Ruddlesden-Popper Ba2PbO4, (110) surface plane by DFT-r2SCAN -> E_surf 0.8 J/m^2
La3NBr3 (space group #214), (310) surface plane by r²SCAN+rVV10 -> E_surf 0.6 J/m^2
Y2RuIr3 (space group #166), (11-20) surface plane by DFT-r2SCAN -> E_surf 2.2 J/m^2
Ba4Sr4Ca4H5F19 (space group P-42m), (112) surface by DFT-r2SCAN -> E_surf 0.4 J/m^2